{"compound": "Ta4NiSi", "space_group": "P4/mcc", "method": "DFT (r2SCAN)", "formation energy [eV/atom]": -0.4}
{"compound": "Y2Pt9Sb", "space_group": "P4/mmm", "method": "DFT (r2SCAN)", "formation energy [eV/atom]": -0.8}
{"compound": "GaTiF6", "space_group": "P-1", "method": "r²SCAN+U", "formation energy [eV/atom]": -3.3}
{"compound": "BaAgP", "space_group": "P-6m2", "method": "r²SCAN+rVV10", "formation energy [eV/atom]": -0.9}